| crystal | space group | system | method | remark | mean outward shift of the defect site's first shell of neighbours [Å] | largest shift of a host atom [Å] |
|---|---|---|---|---|---|---|
| hexagonal Mg5Hg3 | P6_3/mcm | neutral Hg_Mg defect (5-fold site), simulation box of 32 atoms | r2SCAN | - | -0.048 | 0.141 |
| rhombohedral MgHgSeTe | R3m | neutral V_Mg defect, simulation box of 28 atoms | r2SCAN | - | -0.015 | 0.352 |
| orthorhombic GeSi3O8 | Cmmm | neutral V_O defect (site 3 of 3), simulation box of 24 atoms | PBE | - | -0.172 | 0.691 |
| CsCl-type TiZn | - | neutral Zn_Ti defect, simulation box of 32 atoms | r2SCAN | - | -0.041 | 0.041 |
| orthorhombic TaNb3P4 | Pmm2 | neutral V_Ta defect, simulation box of 32 atoms | PBE | - | -0.040 | 0.084 |
| C49 zirconium disilicide | - | neutral V_Si defect (next to 4 Si and 4 Zr), simulation box of 30 atoms | r2SCAN | - | 0.013 | 0.057 |
| cubic Cd4Se3S | Pm-3m | neutral Se_S defect, simulation box of 32 atoms | r2SCAN | - | 0.058 | 0.058 |
| monoclinic In2Al3As5 | C2 | neutral In_As defect (site 3 of 3), simulation box of 40 atoms | PBE | - | 0.162 | 0.238 |
| tetragonal BaPdF4 | I4/mcm | neutral V_Ba defect, simulation box of 24 atoms | PBE | - | 0.213 | 0.367 |
| trigonal Si2GeSn | P3m1 | neutral Si_Sn defect, simulation box of 36 atoms | PBEsol | - | -0.170 | 0.174 |
| orthorhombic ScVSi2 | Pmn2_1 | neutral v_Si defect (next to 4 Sc, 2 Si and 3 V), simulation box of 32 atoms | PBE | - | -0.026 | 0.150 |
| GaAl3Sb2As2 | Pm | neutral As-on-Sb antisite (site 2 of 2), 32-atom cell | r2SCAN | - | -0.144 | 0.154 |
| trigonal Hf2Zr3TiN6 | P3m1 | neutral V_Hf defect (site 2 of 2), simulation box of 48 atoms | PBEsol | - | 0.102 | 0.103 |
| monoclinic Sc2AlN3 | P2_1/m | neutral V_Sc defect (site 1 of 2), simulation box of 24 atoms | r2SCAN | - | 0.087 | 0.182 |
| trigonal NbWS2Se2 | P3m1 | neutral V_W defect, simulation box of 24 atoms | PBE+D3(BJ) | - | 0.015 | 0.113 |
| rhombohedral ZnIn2GeO6 | R-3 | neutral In_Ge defect, simulation box of 40 atoms | PBE | - | 0.187 | 0.195 |
| W3MoTe8 | Pmm2 | neutral W vacancy (site 1 of 3), 24-atom cell | rev-vdW-DF2 | - | -0.077 | 0.266 |
| orthorhombic KFe2S3 | Cmcm | neutral V_S defect (4-fold site), simulation box of 24 atoms | PBEsol | doubtful | -0.022 | 0.367 |
| rock-salt AgCl | Fm-3m | neutral Cl vacancy, 32-atom cell | PBEsol | - | -0.725 | 0.725 |
| trigonal TiPBr | P3m1 | neutral Br_P defect, simulation box of 27 atoms | PBE+D3(BJ) | - | 0.234 | 0.249 |
| monoclinic La2Pd2ZnSn | Pc | neutral Pd_Sn defect, simulation box of 24 atoms | PBEsol | - | -0.008 | 0.179 |
| TiMo2PtS8 | P3m1 | neutral S-on-Mo antisite (site 1 of 2), 36-atom cell | PBE+D3(BJ) | - | 0.087 | 0.286 |
| CdHg2SeTe2 | P3m1 | neutral Hg vacancy (next to 1 Se and 3 Te), 24-atom cell | PBEsol | - | -0.293 | 0.294 |
| Pd5CdAs | P4/mmm | neutral Pd-on-As antisite, 28-atom cell | r2SCAN | - | 0.090 | 0.090 |